Relaxed structures from a DFT study of an In dangling bond (backed by two P and one O) near the interface of HfO2 on In-terminated InP(001)

They can include metastable forms and reference structures, such as a clean host or a free molecule. Learned potentials proposed many of the starting structures, and made any amorphous part.

A periodic cell (HHf40In48O91P40, charge -1), relaxed in HSE06:
220
Lattice="11.8136 0 0 0 11.8136 0 -0.8021 0.7051 27.9106" pbc="T T T"
O 1.39 1.523 0.147
In 11.72 8.807 0.275
In 5.356 9.37 0.301
In 9.011 5.583 0.416
In 8.682 0.683 0.69
In 11.144 3.877 0.839
In 2.718 0.163 1.139
P 6.909 4.59 1.608
P 4.038 7.661 1.627
P 9.979 7.668 1.706
P 7.167 10.673 1.658
P 1.404 4.993 1.751
P 4.292 1.933 1.892
P 1.051 10.389 2.014
P 10.192 1.909 2.187
In 5.535 6.147 3.078
In 2.644 3.39 3.247
In 11.56 6.271 3.219
In 8.576 9.155 3.195
In 5.711 0.297 3.271
In 8.413 3.334 3.318
In 2.688 9 3.352
In 11.52 0.188 3.468
P 7.049 7.621 4.604
P 1.252 1.772 4.731
P 10.024 4.773 4.704
P 4.18 10.599 4.705
P 7.091 1.753 4.827
P 4.154 4.77 4.765
P 1.168 7.639 4.848
P 9.975 10.547 4.829
In 11.48 3.215 6.145
In 2.69 0.267 6.198
In 5.577 3.249 6.219
In 8.523 6.2 6.169
In 5.625 9.072 6.165
In 8.554 0.251 6.273
In 2.653 6.155 6.264
In 11.501 9.117 6.277
P 10.069 1.712 7.699
P 4.124 1.754 7.692
P 1.133 4.669 7.667
P 7.076 4.7 7.694
P 4.135 7.648 7.71
P 10.009 7.618 7.694
P 7.091 10.527 7.686
P 1.189 10.617 7.697
In 2.605 3.214 9.136
In 8.555 3.179 9.127
In 5.604 12.037 9.081
In 5.58 6.145 9.189
In 11.484 6.137 9.152
In 2.619 9.099 9.172
In 8.563 9.066 9.191
In 11.511 12.035 9.213
P 7.088 1.648 10.576
P 1.161 1.758 10.646
P 10.03 4.634 10.603
P 1.123 7.617 10.649
P 4.133 10.6 10.571
P 4.023 4.703 10.655
P 7.097 7.579 10.661
P 10.09 10.462 10.693
In 5.525 3.116 11.947
In 5.589 9.112 12.022
In 2.668 12.075 12.024
In -0.265 3.277 12.13
In 8.565 6.043 12.115
In 8.541 11.931 12.05
In 2.511 6.16 12.205
In -0.339 8.937 12.306
P 10.005 1.69 13.425
P 6.979 4.534 13.428
P 4.102 7.729 13.523
P 1.305 10.566 13.505
P 4.161 1.671 13.573
P 7.047 10.502 13.569
P 9.986 7.344 13.739
P 0.961 4.795 13.763
In 2.832 3.449 14.734
In 11.338 11.861 14.711
In 8.293 2.891 14.816
In 5.601 6.141 14.779
In 8.397 8.887 14.998
In 2.968 9.403 15.066
In 5.753 12.106 15.055
O 10.179 10.176 15.174
O 3.985 5.078 15.589
In 11.01 5.994 15.779
O 7.2 1.492 15.902
O 9.477 4.291 15.854
O 7.066 7.173 15.865
O 4.47 10.634 16.01
H 2.143 8.918 16.486
O -0.4 7.91 16.728
O 2.517 3.068 16.775
O -0.208 11.796 16.761
O 0.953 5.619 17.125
O 8.61 9.02 17.144
Hf 10.711 9.835 17.054
Hf 3.12 5.093 17.428
O 5.051 1.135 17.604
O 6.99 3.593 17.689
Hf 8.918 4.056 17.755
O 2.987 7.096 17.843
O 6.808 11.221 17.778
O 9.1 2.014 17.892
O 10.262 5.711 17.883
Hf 7.187 7.39 17.855
O -0.027 2.763 17.966
Hf 4.829 10.844 17.959
Hf 7.089 1.5 18.141
Hf 3.38 1.998 18.23
Hf 0.969 7.515 18.233
O 4.387 3.836 18.337
O 5.472 6.299 18.35
O 5.827 8.795 18.267
O 0.6 9.511 18.324
O 9.748 11.084 18.325
Hf 10.909 1.041 18.397
O 2.927 11.764 18.423
Hf 0.073 4.506 18.785
O 7.846 5.577 18.898
Hf 8.084 10.162 19.047
O 2.039 4.819 19.202
Hf 5.975 4.546 19.435
Hf 4.243 7.638 19.416
O 8.5 7.946 19.387
O 3.974 9.747 19.525
O 9.924 4.107 19.561
O 0.439 11.849 19.622
Hf 1.864 10.399 19.683
O 6.284 2.563 19.833
O -0.226 6.806 19.852
O 2.131 8.151 19.946
O 7.698 12.245 19.882
Hf 9.512 6.282 19.983
O 3.075 2.441 20.141
O 10.379 1.425 20.502
O 4.167 5.609 20.481
O 6.793 9.786 20.644
O 9.466 10.106 20.621
O 4.992 12.065 20.667
O 0.297 4.022 20.767
Hf 2.299 4.265 21.168
O 0.544 9.85 21.333
Hf 10.948 11.406 21.267
Hf 6.729 1.367 21.397
Hf 10.206 3.23 21.43
O 4.839 7.982 21.368
O 6.487 4.985 21.462
Hf 4.964 10.175 21.451
O 2.834 11.031 21.507
Hf 3.365 1.214 21.749
O 9.294 5.166 21.682
Hf 0.995 7.751 21.733
O 8.214 2.698 22.018
Hf 8.199 9.86 22.162
O 1.969 2.63 22.301
O 1.858 5.953 22.328
Hf 5.009 6.117 22.328
O 4.977 2.058 22.523
O 8.181 7.953 22.546
O 6.708 11.373 22.62
O 0.429 12.182 22.63
O -0.472 7.729 22.938
O 9.692 11.125 22.869
O 3.908 4.515 23.04
O 2.275 8.708 23.007
Hf 7.829 4.578 23.149
O -0.628 3.259 23.174
Hf 1.631 10.627 23.294
O 4.64 10.112 23.438
O 2.74 0.714 23.741
Hf 0.776 1.965 23.921
O 6.511 6.038 23.851
O 4.049 6.799 24.109
O 9.077 5.886 24.226
O 6.485 3.287 24.29
O 8.036 9.807 24.309
Hf 4.532 2.975 24.401
Hf 2.282 5.631 24.422
O -0.037 9.97 24.379
Hf 8.078 7.681 24.531
O 8.908 3.371 24.572
O 0.276 5.867 24.633
Hf 6.249 10.85 24.638
O 2.225 3.54 24.655
O 10.826 0.799 24.791
O 6.016 8.424 24.846
Hf 3.747 8.757 24.845
Hf 10.528 4.584 24.928
Hf -0.09 7.973 24.926
Hf 9.894 10.743 24.859
O 5.215 0.908 24.97
O 2.485 10.335 25.135
O 1.983 7.563 25.325
O 7.884 12.016 25.271
O 9.818 8.513 25.392
Hf 7.698 2.142 25.55
O -0.052 3.04 25.677
Hf 5.531 6.524 25.734
Hf 3.382 12.07 25.805
O 1.427 1.106 25.875
O 4.859 4.616 25.905
O 4.847 10.408 26.137
O 3.659 2.367 26.419
O 7.373 6.773 26.45
Hf 1.768 3.217 26.648
Hf -0.696 1.23 26.681
O 2.168 5.181 26.694
O 4.178 7.693 26.667
O 10.332 4.989 26.761
O 10.473 11.089 26.882
O 9.229 1.868 26.982
O 0.235 8.219 27.087
O 6.656 2.484 27.276
In 2.002 7.126 27.543
In 4.97 3.591 27.808
O 3.176 11.619 27.788

A periodic cell (HHf40In48O91P40, net moment 1 μB), relaxed in HSE06:
220
Lattice="11.8136 0 0 0 11.8136 0 -0.8021 0.7051 27.9106" pbc="T T T"
O 1.271 1.681 0.219
In 9.237 5.452 0.157
In 11.73 8.785 0.278
In 5.359 9.36 0.286
In 8.695 0.626 0.674
In 11.62 3.347 0.79
In 2.72 0.182 1.128
P 7.092 4.582 1.513
P 10.027 7.519 1.628
P 4.073 7.639 1.619
P 7.198 10.616 1.636
P 1.456 4.956 1.743
P 4.309 1.939 1.85
P 1.062 10.399 1.976
P 10.168 1.856 2.215
In 5.634 6.109 3.01
In 8.62 9.056 3.137
In 5.733 0.265 3.233
In 11.572 6.174 3.199
In 8.442 3.343 3.328
In 2.713 3.385 3.28
In 2.705 8.985 3.324
In 11.546 0.159 3.493
P 7.084 7.587 4.582
P 1.287 1.756 4.721
P 10.054 4.738 4.723
P 4.235 4.772 4.74
P 4.198 10.581 4.674
P 7.11 1.728 4.787
P 1.182 7.596 4.791
P 9.991 10.486 4.788
In 5.65 9.052 6.138
In 2.718 0.241 6.192
In 8.576 0.214 6.236
In 5.612 3.221 6.213
In 11.516 3.183 6.161
In 2.69 6.145 6.231
In 8.547 6.181 6.175
In 11.528 9.075 6.251
P 1.169 4.662 7.648
P 4.147 1.737 7.678
P 10.082 1.678 7.677
P 7.1 4.678 7.686
P 4.158 7.636 7.686
P 10.033 7.601 7.686
P 7.109 10.509 7.661
P 1.206 10.587 7.67
In 2.629 3.202 9.126
In 8.58 3.157 9.12
In 11.509 6.12 9.143
In 5.626 12.018 9.071
In 5.598 6.13 9.175
In 2.64 9.082 9.159
In 8.581 9.054 9.178
In 11.53 12.008 9.196
P 7.103 1.636 10.566
P 1.173 1.745 10.626
P 10.049 4.621 10.593
P 4.04 4.696 10.644
P 1.14 7.607 10.639
P 7.112 7.569 10.648
P 4.146 10.589 10.559
P 10.104 10.451 10.684
In 5.542 3.111 11.937
In 5.601 9.099 12.011
In 8.56 11.926 12.043
In 2.678 12.068 12.012
In -0.246 3.266 12.123
In 8.577 6.031 12.106
In 2.525 6.149 12.199
In -0.325 8.928 12.296
P 10.012 1.691 13.424
P 6.988 4.531 13.427
P 4.11 7.726 13.518
P 1.31 10.564 13.498
P 4.168 1.671 13.561
P 7.058 10.496 13.556
P 9.991 7.342 13.736
P 0.972 4.79 13.758
In 2.841 3.446 14.733
In 11.348 11.862 14.707
In 8.303 2.892 14.82
In 5.602 6.135 14.776
In 8.399 8.886 14.995
In 5.765 12.106 15.027
In 2.972 9.403 15.056
O 10.178 10.182 15.175
O 3.982 5.083 15.603
In 10.997 6.004 15.782
O 7.187 1.506 15.91
O 9.472 4.303 15.871
O 7.059 7.171 15.876
O 4.464 10.656 15.997
H 2.161 8.928 16.492
O -0.417 7.925 16.741
O 2.504 3.072 16.779
O -0.223 11.817 16.765
O 0.927 5.63 17.135
O 8.592 9.041 17.146
Hf 10.697 9.853 17.056
Hf 3.088 5.099 17.424
O 5.03 1.152 17.629
O 6.969 3.613 17.703
Hf 8.9 4.077 17.768
O 6.788 11.238 17.782
O 9.082 2.037 17.904
O 10.243 5.734 17.908
O 2.964 7.1 17.86
Hf 7.164 7.409 17.86
Hf 4.808 10.858 17.944
O -0.043 2.784 17.981
Hf 7.07 1.516 18.14
Hf 3.36 2.014 18.245
Hf 0.948 7.535 18.241
O 5.792 8.813 18.256
O 0.586 9.532 18.333
O 9.727 11.109 18.321
Hf 10.891 1.06 18.396
O 4.36 3.857 18.353
O 5.457 6.322 18.386
O 2.904 11.779 18.43
Hf 0.047 4.525 18.799
O 7.827 5.598 18.909
Hf 8.071 10.183 19.036
O 2.013 4.827 19.212
Hf 5.958 4.555 19.434
Hf 4.22 7.662 19.422
O 8.481 7.971 19.39
O 3.959 9.773 19.538
O 9.9 4.126 19.582
O 0.414 11.869 19.633
Hf 1.844 10.425 19.688
O 6.266 2.576 19.843
O -0.243 6.838 19.875
O 7.679 12.262 19.888
Hf 9.488 6.31 19.99
O 2.113 8.177 19.958
O 3.049 2.458 20.165
O 10.365 1.461 20.522
O 4.118 5.617 20.509
O 6.776 9.804 20.641
O 9.459 10.138 20.618
O 4.969 12.094 20.698
O 0.274 4.046 20.79
Hf 2.28 4.283 21.173
Hf 10.93 11.444 21.277
Hf 6.715 1.381 21.398
Hf 10.201 3.266 21.449
O 4.827 7.992 21.376
O 0.52 9.876 21.36
Hf 4.948 10.2 21.445
O 6.46 4.985 21.471
O 2.804 11.068 21.522
O 9.266 5.188 21.698
Hf 0.972 7.778 21.734
Hf 3.336 1.241 21.774
O 8.202 2.717 22.042
Hf 8.191 9.872 22.143
O 1.931 2.657 22.326
Hf 4.986 6.127 22.323
O 1.806 5.966 22.364
O 4.955 2.078 22.542
O 8.198 7.956 22.517
O 6.704 11.384 22.625
O 0.407 12.229 22.649
O 9.672 11.149 22.878
O -0.476 7.717 22.964
O 2.267 8.74 23.005
O 3.873 4.527 23.069
Hf 7.816 4.582 23.144
O -0.664 3.33 23.24
Hf 1.602 10.657 23.3
O 4.614 10.148 23.434
O 2.703 0.756 23.791
O 6.505 6.057 23.838
Hf 0.732 2.019 23.941
O 4.028 6.801 24.111
O 6.481 3.288 24.298
O 9.074 5.883 24.266
O 8.027 9.802 24.287
Hf 4.532 2.992 24.403
Hf 2.235 5.649 24.412
O -0.062 9.99 24.383
Hf 8.058 7.694 24.496
O 8.89 3.373 24.607
Hf 6.24 10.843 24.627
O 2.162 3.558 24.681
O 10.829 0.827 24.81
O 0.199 5.86 24.767
O 5.997 8.448 24.817
Hf 3.722 8.778 24.811
Hf -0.11 7.992 24.936
Hf 9.86 10.743 24.859
O 5.239 0.909 24.979
Hf 10.451 4.589 25.051
O 2.462 10.356 25.142
O 1.963 7.568 25.291
O 7.9 11.988 25.287
O 9.795 8.521 25.402
Hf 7.676 2.115 25.548
Hf 5.511 6.541 25.71
O -0.097 3.107 25.78
Hf 3.396 12.077 25.809
O 4.872 4.633 25.914
O 1.409 1.147 25.996
O 4.827 10.416 26.122
O 3.676 2.381 26.39
O 7.372 6.786 26.387
O 4.16 7.716 26.643
Hf -0.688 1.183 26.693
Hf 1.804 3.237 26.664
O 2.176 5.195 26.712
O 10.46 11.068 26.882
O 9.243 1.854 26.987
O 9.983 4.97 26.989
O 0.251 8.206 27.086
O 6.666 2.447 27.276
In 2.047 7.157 27.522
In 5.021 3.611 27.811
O 3.195 11.637 27.796

A periodic cell (H3Hf80In96O182P80, charge +1), relaxed in HSE06:
441
Lattice="11.8136 11.8136 0 -11.8136 11.8136 0 -0.8021 0.7051 27.9106" pbc="T T T"
O 1.356 1.632 0.217
In -2.675 5.608 0.19
In -6.475 9.314 0.232
In 5.271 9.334 0.248
H 9.551 10.517 0.187
In -2.734 17.5 0.178
In -0.029 8.811 0.276
O 1.439 13.274 0.266
In -0.083 20.655 0.266
In -0.177 15.089 0.557
In 8.729 11.983 0.652
In -3.131 12.391 0.67
In -0.267 3.116 0.771
In -9.052 11.978 1.136
In 2.79 11.933 1.201
P 7.213 16.304 1.548
P -4.647 16.356 1.529
P -1.697 7.481 1.646
P 4.048 7.572 1.617
P -4.611 10.551 1.608
P 1.425 16.688 1.642
P 4.106 19.41 1.623
P 1.354 4.818 1.673
P -1.74 19.334 1.657
P 6.938 10.537 1.798
P -7.461 13.741 1.858
P 4.392 13.707 1.889
P 1.109 10.334 2.035
P 1.1 22.193 1.998
P -1.598 13.667 2.127
P 10.036 13.501 2.161
In 5.663 6.091 3.007
In 5.707 17.893 2.994
In -3.201 8.997 3.121
In 8.507 9.008 3.122
In 2.671 3.334 3.248
In -0.206 6.061 3.233
In -6.048 12.037 3.219
In 2.712 15.155 3.212
In -0.197 17.921 3.185
In -3.302 15.098 3.345
In 2.734 20.759 3.322
In 2.709 8.892 3.369
In 5.653 12.018 3.381
In 8.474 15.023 3.392
In -0.239 11.974 3.453
In 11.531 11.952 3.471
P -4.7 7.543 4.59
P 7.075 7.522 4.625
P 1.286 1.704 4.717
P -1.753 4.663 4.746
P 4.233 4.718 4.683
P 9.978 10.417 4.731
P -7.589 10.549 4.663
P -1.802 10.456 4.724
P 1.309 13.545 4.709
P -1.727 16.523 4.729
P 4.254 16.542 4.672
P 1.18 7.508 4.814
P 4.125 10.509 4.77
P -4.67 13.498 4.771
P 1.207 19.358 4.768
P 7.098 13.479 4.856
In -6.145 9.024 6.134
In -0.274 3.127 6.18
In -3.25 6.124 6.188
In 2.722 6.08 6.235
In -0.29 9.037 6.225
In 5.643 9.005 6.174
In 8.6 11.949 6.238
In -9.086 12.011 6.181
In -3.21 11.975 6.217
In 2.677 12.02 6.237
In -6.194 14.996 6.179
In -0.266 14.964 6.161
In 5.598 15.009 6.217
In -3.252 17.943 6.192
In 2.73 17.917 6.201
In -0.29 20.842 6.209
P 1.204 16.449 7.633
P 1.207 22.351 7.64
P 1.193 4.613 7.653
P -1.774 7.57 7.676
P 4.159 7.58 7.704
P -4.682 10.475 7.652
P 1.172 10.542 7.684
P 7.12 10.461 7.674
P 10.094 13.433 7.675
P -7.654 13.515 7.656
P -1.714 13.451 7.66
P 4.137 13.523 7.683
P -4.713 16.441 7.678
P 7.095 16.458 7.688
P -1.765 19.381 7.677
P 4.177 19.414 7.67
In 2.652 3.158 9.132
In -0.287 6.09 9.131
In -6.171 11.991 9.056
In 5.636 11.993 9.063
In -3.223 14.927 9.107
In 8.586 14.926 9.105
In 2.637 14.991 9.14
In -0.278 17.906 9.129
In 2.648 20.861 9.138
In -3.221 9.019 9.181
In 2.637 9.047 9.155
In -0.289 11.979 9.212
In -6.2 17.9 9.183
In 5.608 17.919 9.18
In -3.215 20.826 9.185
In -0.261 23.777 9.189
P -7.658 10.559 10.538
P 4.149 10.562 10.544
P -1.759 4.591 10.571
P 4.051 4.663 10.648
P -4.693 7.544 10.649
P 1.141 7.581 10.637
P -4.701 13.42 10.56
P 7.11 13.422 10.563
P -10.627 13.519 10.621
P 1.174 13.534 10.629
P -1.75 16.406 10.569
P 4.048 16.491 10.648
P -4.689 19.347 10.648
P 1.155 19.394 10.632
P -1.711 10.424 10.693
P -1.691 22.232 10.681
In -6.253 14.9 11.938
In 5.556 14.905 11.935
In -6.208 9.078 12.006
In 5.61 9.079 11.998
In -3.252 11.905 12.047
In 8.579 11.904 12.031
In -9.116 12.036 12.007
In 2.689 12.044 12.005
In -0.234 3.244 12.106
In -3.222 6.002 12.099
In -0.241 15.064 12.121
In -3.212 17.816 12.098
In 2.533 6.128 12.192
In 2.534 17.943 12.203
In -0.316 8.908 12.296
In -0.305 20.717 12.293
P -1.804 13.497 13.42
P 10.024 13.49 13.415
P -4.807 16.328 13.422
P 7.001 16.325 13.426
P -7.694 7.705 13.52
P 4.117 7.711 13.508
P -10.487 10.537 13.499
P 1.316 10.545 13.494
P 7.075 10.476 13.541
P -4.755 10.477 13.557
P -7.638 13.468 13.556
P 4.177 13.468 13.555
P 0.969 4.779 13.743
P -1.818 7.327 13.733
P -1.802 19.134 13.731
P 0.974 16.589 13.761
In -0.46 11.856 14.69
In 2.848 15.241 14.732
In -8.965 15.256 14.713
In -0.448 23.665 14.694
In -3.496 14.704 14.834
In 8.326 14.696 14.823
In -6.192 17.941 14.761
In 5.613 17.926 14.778
In -3.409 8.873 14.996
In 2.988 9.395 15.047
In -6.036 12.103 15.019
In 5.795 12.101 15.002
In -3.397 20.684 14.984
In -8.827 9.385 15.059
O -1.633 10.179 15.167
O -1.619 21.983 15.164
O 3.994 5.079 15.581
O 3.982 16.887 15.61
In -0.817 6.006 15.778
In -0.815 17.809 15.79
O -2.337 4.304 15.878
O -4.753 7.142 15.898
O -4.621 13.318 15.914
O 7.201 13.315 15.911
O -2.337 16.124 15.889
O -4.741 18.978 15.87
O -7.343 10.655 15.989
O 4.486 10.656 15.974
H 2.182 8.949 16.496
H 2.194 20.726 16.508
O -0.418 7.937 16.73
O -0.413 19.735 16.743
O -0.238 11.838 16.751
O -9.304 14.898 16.762
O 2.502 14.872 16.784
O -0.215 23.633 16.754
Hf -1.118 9.863 17.049
Hf -1.108 21.667 17.047
O 0.93 5.644 17.115
O -3.223 9.052 17.145
O 0.915 17.442 17.148
O -3.212 20.854 17.14
Hf 3.103 5.108 17.401
Hf 3.066 16.897 17.419
O -6.78 12.971 17.621
O 5.046 12.97 17.632
O -4.839 15.436 17.703
O 6.97 15.43 17.716
Hf -2.914 4.087 17.775
O 2.972 7.111 17.836
O -5.024 11.243 17.784
O 6.8 11.24 17.784
Hf -2.908 15.896 17.788
O -1.567 5.748 17.906
Hf -4.657 7.403 17.875
Hf -7.003 10.862 17.931
Hf 4.82 10.863 17.917
O -2.738 13.855 17.906
O 9.093 13.861 17.903
O -1.579 17.559 17.935
O 2.968 18.892 17.877
Hf -4.643 19.226 17.852
O -0.028 2.789 17.969
O -0.085 14.639 17.972
Hf -4.745 13.336 18.138
Hf 7.082 13.334 18.143
Hf 0.958 7.552 18.217
O -6.039 8.813 18.238
O 5.792 8.813 18.24
Hf -8.454 13.834 18.224
Hf 3.378 13.83 18.249
Hf 0.95 19.349 18.244
O 0.59 9.55 18.312
O -2.078 11.118 18.331
O 9.736 11.117 18.306
O -7.447 15.675 18.338
O 0.594 21.347 18.327
Hf -0.914 1.069 18.383
O -8.902 11.782 18.42
O 2.91 11.787 18.398
Hf -0.924 12.895 18.377
O 4.36 15.686 18.357
O -6.355 18.139 18.369
O -6.346 6.335 18.47
Hf 0.059 4.533 18.778
Hf 0.028 16.358 18.829
O -3.982 5.595 18.928
O -3.99 17.422 18.92
Hf -3.738 10.185 19.023
Hf 8.089 10.189 19.028
O 2.025 4.847 19.186
O 2 16.63 19.218
Hf -7.593 7.688 19.428
Hf 4.225 7.68 19.395
O -3.33 7.975 19.383
Hf -5.854 16.379 19.427
O -3.333 19.796 19.391
O -7.845 9.78 19.538
O 3.971 9.795 19.519
Hf 5.956 16.363 19.47
O -1.897 4.145 19.584
O -11.391 11.874 19.617
O 0.408 11.893 19.61
O -1.93 15.954 19.622
Hf -9.965 10.432 19.678
Hf 1.849 10.455 19.66
O -5.533 14.401 19.846
O -0.229 6.867 19.868
O 2.123 8.201 19.932
O -4.124 12.266 19.889
O 7.705 12.276 19.889
O 6.275 14.39 19.853
O -0.239 18.652 19.885
Hf -2.311 6.32 19.982
Hf -2.333 18.137 20.008
O 2.118 19.997 19.958
O -8.759 14.283 20.141
O 3.054 14.266 20.17
O -1.422 1.481 20.516
O 4.122 5.63 20.495
O -1.451 13.31 20.531
O -5.041 9.794 20.629
O 6.785 9.827 20.633
O -2.355 10.119 20.611
O 4.103 17.314 20.595
O -2.334 21.967 20.61
O -6.828 12.102 20.692
O 4.994 12.121 20.712
O 0.302 4.059 20.764
O 0.263 15.863 20.826
Hf 2.302 4.304 21.145
Hf -0.909 11.458 21.233
Hf 2.278 16.098 21.17
O 0.516 9.893 21.332
Hf -0.862 23.28 21.269
O -7 7.953 21.384
O 4.832 8.011 21.353
Hf -6.859 10.212 21.436
Hf 4.952 10.22 21.417
Hf -5.08 13.207 21.395
Hf 6.762 13.217 21.412
O 0.536 21.7 21.359
Hf -1.577 3.287 21.455
O -8.997 11.081 21.503
O 2.801 11.109 21.477
Hf -1.613 15.105 21.501
O -5.349 16.823 21.472
O 6.473 16.804 21.514
O -2.514 5.223 21.712
Hf 0.961 7.796 21.692
Hf -8.458 13.065 21.748
O -2.546 17.024 21.737
Hf 0.992 19.604 21.745
Hf 3.392 13.078 21.786
O 8.239 14.566 22.043
Hf -3.626 9.872 22.131
Hf 8.201 9.911 22.131
O -3.61 14.549 22.081
O 1.792 5.986 22.341
O -9.835 14.499 22.315
O 1.963 14.484 22.339
Hf -6.825 17.97 22.304
O 1.831 17.78 22.377
Hf 4.967 17.904 22.37
O -3.636 7.959 22.525
O -6.842 13.912 22.523
O -3.608 19.808 22.514
O -5.108 11.386 22.605
O 6.726 11.417 22.624
O 0.376 12.238 22.599
O -11.365 12.262 22.628
O 5.018 13.935 22.552
O -0.471 7.748 22.946
O -2.153 11.176 22.858
O 9.68 11.197 22.856
O 2.282 8.765 22.953
O -7.932 16.372 23.046
O -0.448 19.527 22.978
O 2.297 20.571 22.996
O -0.6 3.361 23.208
Hf -3.935 4.619 23.153
Hf 1.59 10.671 23.237
Hf -4.015 16.427 23.16
Hf -10.189 10.681 23.286
O 3.893 16.309 23.265
O -7.202 10.174 23.422
O 4.601 10.212 23.402
O -0.713 15.173 23.357
O 2.67 12.539 23.74
O -9.046 12.591 23.767
O -5.325 17.913 23.835
Hf 0.751 2.075 23.901
O -5.308 6.035 23.882
Hf 0.72 13.809 23.872
O 4.007 6.826 24.092
O 4.016 18.603 24.159
O -2.731 5.948 24.327
O -3.787 9.824 24.272
O 8.031 9.857 24.276
O -5.357 15.142 24.291
O -2.788 17.752 24.311
O -0.057 21.836 24.328
Hf 2.199 5.692 24.375
O -0.081 10.044 24.354
Hf -7.301 14.832 24.359
O 6.64 15.047 24.368
Hf 2.163 17.477 24.446
Hf -3.781 7.735 24.505
Hf 4.725 14.802 24.459
Hf -3.787 19.578 24.489
O -2.799 3.451 24.576
Hf -5.568 10.856 24.605
Hf 6.232 10.882 24.612
O 2.185 3.606 24.668
O -2.969 15.243 24.684
O 1.795 15.454 24.718
O -0.991 0.907 24.764
O 0.164 5.907 24.806
O -5.832 8.462 24.789
O 5.967 8.514 24.753
Hf -8.088 8.792 24.79
Hf 3.706 8.826 24.757
Hf -1.971 10.797 24.843
O -1.02 12.731 24.825
Hf -1.938 22.612 24.829
Hf -0.127 8.053 24.908
O 5.175 12.703 24.931
O 0.114 17.729 24.868
O -6.524 12.752 24.977
Hf -0.126 19.858 24.952
O -9.343 10.383 25.132
O 2.426 10.376 25.103
Hf -1.394 4.694 25.229
O 1.944 7.608 25.242
Hf -1.466 16.494 25.174
O -3.901 11.997 25.261
O 7.95 12.039 25.289
O 1.944 19.415 25.286
O -2.028 8.573 25.404
O -2.033 20.39 25.403
Hf -4.192 13.927 25.546
Hf 7.923 13.962 25.649
Hf -6.328 6.529 25.726
Hf 3.359 12.099 25.746
Hf -6.351 18.391 25.676
O -0.068 3.225 25.834
Hf -8.389 12.104 25.779
O 1.31 13.11 25.84
O -10.377 13.03 25.913
O -6.916 16.484 25.948
O 5.073 16.396 26.049
O -6.975 10.439 26.097
O 4.797 10.448 26.095
O 3.646 14.227 26.317
O -4.481 6.887 26.417
O -8.118 14.215 26.367
O -0.346 15.186 26.353
O -4.524 18.749 26.387
Hf -0.585 1.188 26.646
O -7.651 7.764 26.65
O 4.133 7.781 26.613
Hf 1.837 3.286 26.654
O 2.202 5.242 26.687
Hf -0.703 13.017 26.72
Hf 1.785 15.078 26.68
O 2.289 17.037 26.668
O -1.14 22.884 26.778
O -1.331 11.084 26.887
O -2.62 13.628 26.986
O 9.468 13.877 27
O 0.254 8.217 27.067
O -2.129 16.988 27.129
O 0.244 20.032 27.106
O -2.006 5.061 27.172
O 6.762 14.053 27.305
O -5.166 14.23 27.293
In 2.051 7.186 27.478
In 2.047 18.983 27.513
O 3.109 11.617 27.716
O -8.616 11.629 27.764
In -6.779 15.423 27.801
In 5.164 15.274 27.86
